With PBEsol, we obtain for Fe(Ru) in hexagonal BaRuO3 in #186 (Fe doping level: 25%) a spin polarisation of the electronic states near the Fermi level of -3.27 %, a total spin magnetic moment of the cell of 1.139 Bohr magnetons and a largest local spin magnetic moment μ_spin of 1.305 Bohr magnetons.